Within r2SCAN, Bi2 O7 Te2 [C2/m] is found to have a depth of the self-trapped electron's level of 1.95 eV and an electron self-trapping energy of 0.47 eV.
Within r2SCAN+U, B1 La1 O6 W1 [P2$_{1}$] is found to have a volume of 12.8 Å³/atom.